Within r2SCAN+rVV10, a loss peak (mostly the antisymmetric deformation of CH3 bonded to N) in the infrared difference spectrum (after less before, reacting groups only, field normal to the surface, 20 cm-1 line width) of the step O-H* + (O)2Hf(NEtMe)2* → (O)3Hf(NEtMe)* + HNEtMe (earlier: Hf(NEtMe)4 binds at O-H and loses NEtMe as HNEtMe, then the grafted group loses NEtMe as HNEtMe to another O-H) on amorphous SiO<sub>2</sub> with 4.1 OH/nm² (1.5 nm² cell) (remark: such values missed their lab check in r2SCAN+rVV10; one small patch, and a learned potential made the glass; the product may have lower forms) is found to have a harmonic vibrational frequency of 1463 cm^-1.